Cu2InAlSe4 (I-4) | LDA | lowest zone-centre optic mode frequency (negative when imaginary) 59.91 cm^-1